crystal  space group  case  theory  remark  result  measured
silver indium selenide (AgInSe2)  P4/nmm  -  PET-OMat-S (machine-learned potential)  -  formation energy -0.29 eV atom⁻¹  AgInSe2 (I-42d): formation enthalpy = -241.8 kJ/mol
Ca4Sb2Se  P-6m2  -  DFT-PBEsol  doubtful  total (electronic + ionic) dielectric constant 15.6  -
intermetallic AuAg7  Pmm2  neutral V_Au, supercell of 32 atoms, under silver-rich conditions  DFT-PBEsol  -  formation energy 1.00 eV  -
4H-ZnS (11-20) surface  -  3.8 Å thick  PET-MAD-S 1.6+D3(BJ) (machine-learned potential)  -  surface energy 0.58 J/m^2  -